{"formula": "Si(110) surface with each topmost Si atom bonded to one F atom", "case": "etch step (*Si)(*SiF)2SiF + H(g) → Si-H-Si, with the radical bridging the two atoms whose bond has parted (H• breaking the Si-Si chain bond), 1.25 nm² cell", "xc": "r²SCAN+rVV10", "interatomic distance between the newly bonded Si and H atoms in the product [Å]": 1.63}